PbTa$_{2}$V$_{2}$O$_{11}$ (R$\bar{3}$m, rhombohedral); DFT-r2SCAN; B/G 2.56; longitudinal wave speed c$_{L}$ 5.29 km s⁻¹; shear sound velocity 2.68 km s⁻¹; Debye velocity 3.00 km s⁻¹; Debye temperature (Θ$_{D}$) 362 K; amorphous limit of the lattice thermal conductivity 0.97 W/mK
Ta$_{3}$Fe$_{2}$ (P4/mmm, tetragonal); DFT-r2SCAN; C$_{abs}$/V of a small sphere in water (400–700 nm) 12 μm²/μm³; C$_{abs}$/V of a small sphere in water (700–1350 nm) 4.6 μm²/μm³
Sr$_{3}$IrSn$_{3}$ (C2/m, monoclinic), Mössbauer hyperfine parameters of 119Sn; DFT-r2SCAN; average Mössbauer isomer shift (IS) referenced to CaSnO$_{3}$ or SnO$_{2}$ 1.93 mm/s
In$_{2}$Ga$_{4}$Sn (Cmmm, orthorhombic); DFT-r2SCAN; Ga 4p orbital occupancy per atom 1.8; occupied Ga 4p band center relative to the Fermi level -4.15 eV; Sn 5s orbital occupancy per atom 1.5; occupied Sn 5s band center relative to the Fermi level -6.31 eV; Sn 5p orbital occupancy per atom 2.2; occupied Sn 5p band center relative to the Fermi level -3.66 eV
Mg2ZnSe2S (Cmc21); DFT-r2SCAN; V$_{zz}$ at the Mg nucleus -0.39 ×10²¹ V/m²; η$_{Q}$(Mg) 0.52; magnitude of the Mg quadrupole coupling constant 1.89 MHz; highest-frequency Mg NQR line 0.542 MHz; V$_{zz}$ at the Zn nucleus -0.99 ×10²¹ V/m²; η$_{Q}$(Zn) 0.69
TaOIBrCl (C2/m, monoclinic); r²SCAN+rVV10 shifted to the HSE06 gap; theoretical excess of the optical onset over the energy gap 0.20 eV; direct optical absorption onset E$_{onset}$ at 10 μm⁻¹ 2.87 eV; coefficient of direct absorption for 589 nm light 0.00 per μm; ideal PCE at 0.5 μm absorber thickness (direct transitions only) 11.1 %
Y$_{4}$MgGa$_{12}$ (Im$\bar{3}$m, cubic); DFT-r2SCAN; shear modulus G 35.5 GPa; modulus of elasticity in tension 92.0 GPa; Poisson's ratio ν 0.29; mass density 6.12 g/cm3; bulk modulus 74.7 GPa; universal elastic anisotropy index 0.39
Ba$_{3}$Rh$_{2}$ZrO$_{9}$ (P6$_{3}$/mmc, hexagonal); DFT-r2SCAN; intraband plasma frequency 0.69 eV; Fermi velocity v$_{F}$ (rms) 1.06 ×10⁵ m/s; ρ$_{0λ}$ product 124 ×10⁻¹⁶ Ω m²; ħω_p,min 0.52 eV; ω$_{p}$,max 0.93 eV; product of bulk resistivity and mean free path (ρ$_{0λ}$) along the optimal axis 72.9 ×10⁻¹⁶ Ω m²
ZrPdSn (Pnma, orthorhombic); DFT-r2SCAN; intraband plasma frequency 1.01 eV; Fermi velocity v$_{F}$ (rms) 2.84 ×10⁵ m/s; ρ$_{0λ}$ product 144 ×10⁻¹⁶ Ω m²; ħω_p,min 0.80 eV; ω$_{p}$,max 1.12 eV; product of bulk resistivity and mean free path (ρ$_{0λ}$) along the optimal axis 117 ×10⁻¹⁶ Ω m²
Ce$_{4}$HfO$_{10}$ (R$\bar{3}$m, rhombohedral); DFT-r2SCAN; E(VB) − E(VB−1) 0.27 eV
Fr$_{5}$H$_{3}$Br$_{2}$ (C2/m, monoclinic); r²SCAN+rVV10; energy above the convex hull 34 meV/atom; mass density 5.31 g/cm3; formation energy per atom including spin-orbit coupling -0.902 eV per atom
TiW (Pmmn, orthorhombic); DFT-r2SCAN; DOS at E$_{F}$ with SOC 1.02 per eV per atom; cohesive energy with SOC 6.12 eV per atom